Computed values

Compound, Symmetry, Method, Result
hexagonal Ti₂Fe₂AlC₃ (titanium iron aluminum carbide), P6₃/mmc, DFT (r2SCAN), calculated density 5.37 g cm⁻³; cohesive energy per atom 6.08 eV per atom; N(EF) 0.247 per eV per atom
tetragonal magnesium molybdate, I4₁/amd, DFT (r2SCAN), calculated density 4.08 g cm⁻³; cohesive energy per atom 5.52 eV per atom
trigonal Li₃YBi₂ intermetallic, P-3m1, DFT (r2SCAN), calculated density 6.44 g cm⁻³; formation energy with respect to competing phases -14 meV per atom; cohesive energy per atom 3.05 eV per atom; N(EF) 0.02 per eV per atom
Ti2Ta3P3, P63/mcm, DFT (r2SCAN), calculated density 10.43 g cm⁻³; formation energy with respect to competing phases 82 meV per atom; cohesive energy per atom 6.37 eV per atom; N(EF) 0.50 per eV per atom
calcite-type chromium(III) borate, -, DFT (r2SCAN), calculated density 4.25 g cm⁻³; formation energy with respect to competing phases -35 meV per atom; cohesive energy per atom 6.16 eV per atom
tetragonal GdMgSn intermetallic, I4/mmm, DFT (r2SCAN), calculated density 6.38 g cm⁻³; formation energy with respect to competing phases -61 meV per atom; cohesive energy per atom 3.65 eV per atom; N(EF) 0.33 per eV per atom
orthorhombic RuAgSrBaO₅, Pmmm, DFT (r2SCAN), calculated density 6.43 g cm⁻³; formation energy with respect to competing phases 87 meV per atom; cohesive energy per atom 4.89 eV per atom
NaMn2AsTe, P4mm, DFT (r2SCAN), calculated density 4.17 g cm⁻³; cohesive energy per atom 3.19 eV per atom